Simulation summary

Calculations on the point defect Mo(Nb)⁰ in TiNbMo₆ [No. 123] (32-atom supercell, referenced to the pure elements) with DFT (PBEsol) yield a formation energy of 0.09 eV. Calculations on the point defect P(As)⁰ (site 4 of 4) in In₃Al₃P₂As₄ [No. 156] (48-atom supercell, referenced to the pure elements) with r2SCAN+D3(BJ)-ATM yield a formation energy of -0.16 eV. With r2SCAN+SOC, we obtain for the point defect Si(Ga)⁰ in Ca₂Ir₂GaSi [No. 99] (24-atom supercell, referenced to the pure elements) a formation energy of -0.52 eV. With r2SCAN meta-GGA, we obtain for the point defect W(In)⁰ in Ti₂WIn [No. 123] (32-atom supercell, referenced to the pure elements) a formation energy of 1.49 eV. Calculations on the point defect Bi(Fe)⁰ in Ba₃Fe₂BiO₉ [No. 164] (30-atom supercell, referenced to the pure elements) with DFT (PBEsol) yield a formation energy of 1.35 eV. With SevenNet-0+D3(BJ) (machine-learned potential), we obtain for the point defect V(S)⁰ (site 2 of 3) in Zr₂TiS₆ [No. 164] (36-atom supercell, referenced to the pure elements) a formation energy of 2.80 eV. With HSE06 hybrid DFT, we obtain for the point defect V(Bi)⁰ (site 1 of 2) in CaBiO₃ [No. 15] (40-atom supercell, referenced to the pure elements) (remark: doubtful: it includes the strain energy of another functional's geometry) a formation energy of 5.66 eV. Calculations on the point defect V(Zn)⁰ in SrMg₅Zn₂ [No. 71] (24-atom supercell, referenced to the pure elements) with AM05 (remark: doubtful: it includes the strain energy of another functional's geometry) yield a formation energy of 0.81 eV.